Simulation summary

r²SCAN predicts that orthorhombic Cr<sub>2</sub>Ru<sub>3</sub>Ir<sub>3</sub> (Fmmm) (remark: doubtful: the cell and its end members may not have kept one structure) has an energy of mixing from CrIr3 and CrRu3 in the Pm-3m structure of -66.22 meV/atom.